Q: What does HISS give for V_O + 2 H near the a-Al$_{2}$O$_{3}$/a-InGaZnO$_{4}$ interface (0.7 Å into the amorphous InGaZnO4 from interface 2) (remark: one site in one model; not checked against measurements)?
A: The passivation energy gain relative to 2 free H atoms (positive = bound), for charge +1 both with and without the added atoms is 4.55 eV and the passivation energy gain relative to 2 free H atoms (positive = bound), for charge 0 both with and without the added atoms is 5.09 eV.